Task: estimate the r2SCAN+rVV10 with HSE06 band edges result for an indium phosphide (110)/Ba3Nb2O8 (01-12) stack.
Answer: valence offset (film less substrate) 2.96 eV and conduction offset (film less substrate) -1.85 eV

Q: What does r2SCAN with hybrid band edges give for gallium nitride covered by a-Zr0.9Ti0.1O2 (remark: a learned potential made the glass; this method failed a lab check: barrier for electrons)?
A: The electron barrier is 1.267 eV.